Calculations on a neutral H_i center in Hf6NiSe2 (space group P31m) (supercell size: 27 atoms) with HSEsol yield a density of states within about 0.4 eV of the Fermi energy of 0.451 states/eV per atom.